Simulation summary

Calculations on AlH(CH$_3$)$_2$* → Al(CH$_3$)$_2$* + H* on Al/Ni-terminated NiAl(110) with 2.4 (Cp) per nm² already adsorbed (simulation cell of 1.64 nm² in the surface plane) with harmonic transition-state theory on r2SCAN+rVV10//rev-vdW-DF2 (remark: the same calculation in rev-vdW-DF2 missed its lab check on clean surfaces' barriers; the layer rearranges into a higher form than its reference, and a lower one may exist; the search may have missed a lower arrangement of the layer; any barrier to entering the layer is left out) yield a log10 of the reaction probability per collision from the gas (300 °C, if the layer doesn't block it) of 0.0.

Calculations on vacancy-mediated migration of Rh in hexagonal AlTi$_2$C in P6$_3$/mmc, no. 194 (on the Al sublattice, in a pair with one Al vacancy) with PBEsol on r2SCAN geometries (remark: not checked against measurements; activation energies built on it missed their lab check) yield a migration barrier (within the (001) plane) of 0.93 eV and a top of the highest hop in which the guest moves (above the lowest guest-vacancy pair) of 0.34 eV.

Calculations on Mo(CH3C(O)CC(CH3)O)(acac) adsorbed on Mo(110) precovered with 11.4 O per nm² (1.75 nm² cell, acac: acetylacetonate) with rev-vdW-DF2 (remark: this method missed its lab check on clean surfaces; the layer rearranges into a higher form than its reference, and a lower one may exist; an adsorbed state may be short-lived; the layer has a lower arrangement that the search missed) yield a formation energy (against Mo(s), CH4(g), H2O(g) and H2(g)) of 9.56 eV and a change in adsorption energy from the clean surface (positive if weaker) of 4.06 eV.

With PBE0-D3(BJ)/SMD//B3LYP-D4, we obtain for the aqueous cleavage of the Ti-O bond of Ti(OH)3-OSi(OH)3 (a cluster model of a silicate of Ti) by HF (3 further explicit waters, etchant at 1 mol/L, a path on which the metal first binds the new group) (remark: this method missed its lab check; includes the metal's uptake of water; the metal may hold too few waters; forms with a further bridge, which can be much lower, were left out) a Gibbs energy of the reactant complex relative to the separated reactants (25 °C) of 1.7 kJ/mol, a Gibbs energy of the first transition state relative to the separated reactants (Ti-F forms, 25 °C) of 8.7 kJ/mol, a Gibbs energy of the second intermediate relative to the separated reactants (with the bond whole and a new group other than water on the metal, 25 °C) of 1.9 kJ/mol and a Gibbs energy of the third transition state relative to the separated reactants (Ti-O breaks, 25 °C) of 10.7 kJ/mol.

Calculations on an In atom (bonded to 6 O; to 5 O without the defect; 3.39 Å from the defect) at interstitial H (charge -1; as H on metal; nearest metals Zn at 1.8 Å, In at 2.0 Å, In at 2.1 Å, Zn at 2.9 Å and Zn at 2.9 Å) in amorphous In-Zn oxide (In:Zn = 1:2) with LAK on r2SCAN geometries (remark: such values missed their lab check, which had only other elements; a learned potential made the glass; usually not the lowest form at this charge; includes a lasting rearrangement of the glass) yield a quadrupole coupling C_Q of ¹¹⁵In of -134 MHz.

Calculations on substitutional Pd on the Hf site in monoclinic hafnium(IV) oxide in P2$_1$/c, no. 14 (charge +1, spin 1/2, about C1 symmetry, nucleus: Pd with 6 O at 1.94 to 2.11 Å, part of the defect, 2.01 Å from the atom with the most spin) with r2SCAN on HSE06 geometries yield a net spin on the atom (in its Voronoi cell) of 0.098 electrons.

Calculations on a t-Hf$_{0.5}$Zr$_{0.5}$O$_2$ (101) slab in vacuum (P42/nmc, 6 cation layers) (indexed on a 3.6 × 3.6 × 5.2 Å cell, Hf and Zr in alternate planes, with 2 H2O taken up on each face, doped with 2 Y for Hf and 1 O vacancy per 45 Å² cell, dopants in the second cation layer at the face with the higher vacuum level before doping) with r2SCAN on r2SCAN+rVV10 geometries (remark: the same calculation in r2SCAN+rVV10 missed its lab check) yield a segregation energy from the film's middle (negative if favorable) of -0.089 eV per Y.

With r²SCAN, we obtain for F on O's site next to Ti on Mg's site in MgO in Fm-3m (in its lowest form at each charge) (remark: the pair may not be bound; not checked against measurements) a transition level above valence band (+2/+1) of 3.52 eV, a pressure coefficient of the transition level's height above the valence band (+2/+1) of -5 meV/GPa and a pressure coefficient of the transition level's depth below the conduction band (+2/+1) of 66 meV/GPa.

With r²SCAN, we obtain for substitutional Mg on the Ga site complexed with substitutional Fe on the Ga site in β-gallium sesquioxide (ground-state configuration in each charge state) (remark: the supercell may bias an open shell's anisotropy; not checked against measurements) a slope of the formation energy with tensile biaxial strain in the (001) plane (charge -1, Fermi level at the valence band top) of -81 meV/% and a slope of the formation energy with tensile strain under uniaxial stress along [100] (charge -1, Fermi level at the valence band top) of -26 meV/%.

Calculations on substitutional Mn on the Hf site in tetragonal hafnium(IV) silicate in I4$_1$/amd, no. 141 (charge 0, spin 3/2, about C2v symmetry, nucleus: Hf with 8 O at 2.09 to 2.27 Å, 3.47 Å from the atom with the most spin, mean of 2 alike) with r2SCAN on HSE06 geometries yield a net spin on the atom (in its Voronoi cell) of 0.001 electrons.

Calculations on RuF2 adsorbed on Al/Ru-terminated RuAl(110) with r2SCAN+rVV10//rev-vdW-DF2 (remark: the same calculation in rev-vdW-DF2 missed its lab check; the slab's lower magnetic state isn't used) yield a formation energy (against Ru(s), HF(g) and H2(g)) of -0.47 eV.

Calculations on the removal of one surface atom as TaH(g) on cubic-phase TaN (100) surface, bare before adsorption, with 2.6 × 10¹⁴ H atoms/cm² adsorbed (lateral cell area of 0.77 nm²) with RPBE//r2SCAN+rVV10 (remark: not checked against measurements; an upper bound; r2SCAN+rVV10's magnetism here may be an artefact; the starting surface has a lower form) yield a removal energy (at the easiest site found, with any ligands taken from the surface) of 7.65 eV.

Calculations on W on Ga's site with added H near the interface of amorphous SiO2 on β-Ga2O3(-201) (2.6 Å deep, β-Ga$_2$O$_3$ side of interface 1) with HSE (remark: one site in one model; includes a wider rearrangement of the stack; not checked against measurements) yield a binding energy (positive if bound) relative to interstitial H 5.2 Å into the β-Ga2O3 (Fermi level at the CBM of β-Ga2O3) of 0.42 eV.

Calculations on substitutional Au on the In site in monoclinic Al$_7$InN$_8$ in Cm, no. 8 (atomically ordered alloy) with r²SCAN yield a distance from the Au atom to its nearest neighbour, N (charge +2) of 2.05 Å, a displacement of the Au atom from the lattice site (charge +2) of 0.04 Å, a distance from the Au atom to its nearest neighbour, N (charge +1) of 2.11 Å, a displacement of the Au atom from the lattice site (charge +1) of 0.02 Å, a distance from the Au atom to its nearest neighbour, N (charge 0) of 2.09 Å and a displacement of the Au atom from the lattice site (charge 0) of 0.16 Å.

With rev-vdW-DF2, we obtain for the band of the Si-O stretch of O bonded to Ga and Si (mixed with the Ga-O stretch of O bonded to Ga and Si; one mode per cell) at the reacting site before the step Ga-O-H* + HfCl4 → Ga-O-HfCl3* + HCl (earlier: GaMe3 binds at O-H and loses Me as CH4, then H2O replaces the grafted group's Me with OH, releasing CH4 (twice)) on low-cristobalite SiO$_2$(101) (single-silanol coverage: 4.9 nm⁻²) (lateral cell size 1.6 nm²) a mean length of the stretching bonds of 1.607 Å.

Calculations on the reaction Mo((CH3)3CN)2(N(CH3)2)2* + H* → Mo((CH3)3CN)2(N(CH3)2)* + HN(CH3)2* on Si-terminated Mo5Si3(110) with harmonic transition-state theory on optB88-vdW//rev-vdW-DF2 (remark: the same calculation in rev-vdW-DF2 missed its lab check on barriers; the saddle is only one stage's, and another may be higher; DFT didn't follow the whole path) yield a log10 of the forward rate constant in s⁻¹ (200 °C, per site at unit coverages) of -2.4, a log10 of the forward rate constant in s⁻¹ (300 °C, per site at unit coverages) of 0.4, a log10 of the forward rate constant in s⁻¹ (400 °C, per site at unit coverages) of 2.3 and a log10 of the backward rate constant in s⁻¹ (300 °C, per site at unit coverages) of -2.7.

With r2SCAN+rVV10, we obtain for the reaction Ca-O + HF → Ca-F + H-O of one molecule with one Ca-O bond in glassy CaMgSi$_2$O$_6$ (at one 2.45 Å bond picked for a low product, with the attacked Ca bonded to 5 O, and the leaving O to 1 Si, 1 Mg and 1 Ca at angles of 98° and 137° to the bond) (remark: this method missed its lab check on reaction energies; a learned potential made the glass; other bonds change too; the search is unsure in glasses with a metal; the molecule falls apart with no barrier) a reaction energy (from the free gas and the empty glass, negative if favourable) of -1.90 eV.

With CCSD(T)//ωB97X-D3(BJ), we obtain for the gas-phase dissociative electron attachment e⁻ + TiCpF2 → TiCpF⁻ + F (remark: not checked against measurements; a ground state's spin is unsure) a thermochemical threshold energy at 0 K of 5.87 eV.

Calculations on substitutional Ti on the Al site complexed with substitutional Ge on the Al site in aluminium nitride (charge +1, spin 1/2, about Cs symmetry, nucleus: Ti with 4 N at 1.95 to 2.11 Å, part of the defect and with the most spin) with HSE (remark: transition-metal guests' couplings missed their lab check; the orbital term is left out, and may be large) yield an axial ⁴⁷Ti hyperfine coupling b (A∥ = a + 2b) of 15.6 MHz.

With r2SCAN+rVV10, we obtain for Pb_1 on monolayer WS$_2$ a distance to the nearest S atom (at its lowest site) of 2.68 Å, a height above the clean surface's outermost atom (at its lowest site) of 2.67 Å, a Bader charge (at its lowest site) of 0.25 e and a magnitude of its Hirshfeld spin moment (at its lowest site) of 1.44 μB.

With HSE06 on r2SCAN geometries, we obtain for an O atom (bonded to 2 In and 1 Ga; 3.07 Å from the defect) at an O vacancy holding one H (charge +1; as H on metal; the missing O was bonded to 2 In and 1 Ga; nearest metals Ga at 1.9 Å, In at 2.7 Å, Ga at 3.0 Å, Ga at 3.2 Å and In at 3.2 Å) in amorphous In-Ga-O with In:Ga = 1:2 (remark: such values missed their lab check; a learned potential made the glass) a quadrupole coupling C_Q of ¹⁷O of 6.17 MHz.

Calculations on an ordered monolayer of the amine C12H27N (R-NH2 → RNH2*, R = dodecyl) on pristine (110) surface of rutile TiO$_2$ (2.61 molecules/nm², 1 per cell) with optB88-vdW on rev-vdW-DF2 geometries (remark: this kind of calculation missed its lab check; sensitive to the slab's thickness; such changes were mostly too negative) yield a change in work function on coating (the step in the vacuum level, with no band bending) of -1.87 eV.

Calculations on adsorbed CH$_3$OH splitting into adsorbed CH$_3$ and OH on Ru(10-15) predosed with 1.8 PhEt per nm² (1.69 nm² cell, PhEt: ethylbenzene) with r2SCAN+rVV10//rev-vdW-DF2 (remark: not checked against measurements) yield a reaction energy (each species adsorbed separately) of -1.54 eV.

Calculations on cubic iron monoaluminide in Pm-3m, no. 221 (shear plane (110), shear direction [001], remaining stresses zero) with r²SCAN (remark: a lower, probably false magnetic state was set aside; run without spin, though a magnetic state lies lower at the highest stress; past the first instability in r2SCAN) yield a strain normal to the plane (at 17.5% shear strain) of 4.0 %, a strain normal to the plane (at 21% shear strain) of 5.4 %, a strain normal to the plane (at 24.5% shear strain) of 6.8 %, a strain normal to the plane (at 28% shear strain) of 8.1 %, a strain normal to the plane (at 31.5% shear strain) of 9.4 % and a strain normal to the plane (at 35% shear strain) of 10.5 %.